Simulation summary

Task: estimate the HSE06 result for Ca on Zr's site next to Ta on Zr's site in monoclinic ZrO2 [P21/c] (charge 0, spin 1/2, about C1 symmetry, nucleus: Ca with 7 O at 2.25 to 2.41 Å, part of the defect, 2.28 Å from the atom with the most spin) (remark: this charge is never the stable one; the isotropic part lacks core polarization).
Answer: ⁴³Ca Fermi-contact hyperfine constant 2.77 MHz and anisotropic ⁴³Ca hyperfine constant b (A∥ = a + 2b) -0.20 MHz

Task: estimate the r²SCAN on HSE06 geometries result for Ca on Ga's site next to P on N's site in wurtzite GaN [P63mc] (charge 0, spin 1/2, about C3v symmetry, nucleus: Ca with 4 N at 2.18 to 2.58 Å and 1 P at 2.61 Å, part of the defect, 2.61 Å from the atom with the most spin) (remark: the isotropic part lacks core polarization).
Answer: ⁴³Ca Fermi-contact hyperfine constant -19.4 MHz and anisotropic ⁴³Ca hyperfine constant b (A∥ = a + 2b) -5.46 MHz

Q: What does DD-PBE0 on HSE06 geometries give for substitutional C on the O site paired with substitutional Ca on the Al site in α-alumina (charge -1, spin 1, about C1 symmetry, nucleus: Ca with 5 O at 2.07 to 2.34 Å and 1 C at 2.34 Å, part of the defect, 2.34 Å from the atom with the most spin) (remark: the isotropic part lacks core polarization)?
A: The ⁴³Ca Fermi-contact hyperfine constant is -16.6 MHz and the anisotropic ⁴³Ca hyperfine constant b (A∥ = a + 2b) is -3.09 MHz.

Q: What does r²SCAN on HSE06 geometries give for substitutional Ca on the Al site paired with the N vacancy in wurtzite aluminum nitride [P63mc, No. 186] (charge -1, spin 1/2, about C1 symmetry, nucleus: Ca with 4 N at 2.20 to 2.95 Å, part of the defect, 2.94 Å from the atom with the most spin) (remark: the isotropic part lacks core polarization)?
A: The ⁴³Ca Fermi-contact hyperfine constant is -3.51 MHz and the anisotropic ⁴³Ca hyperfine constant b (A∥ = a + 2b) is -3.11 MHz.